DFT results

crystal; space group; theory; remark; calculated energy band gap [eV]; experimental value
hexagonal ZrPb2; P6_222; DFT-HSE06; -; 0.00; -
monoclinic Ho2Ge2O7; C2/m; DFT-HSE06; 4f levels left out; 5.85; -
chalcopyrite LiGaTe2; I-42d; DD-r2SCANH with spin-orbit coupling; -; 2.56; band gap 2.31 eV (chalcopyrite)
triclinic VMoO5(OH); P-1; DFT-HSE06; -; 3.86; -